r²SCAN+rVV10 gives the (101) face of Ga₄Sb₃As (I4̄2m) a surface energy of 0.84 J/m2.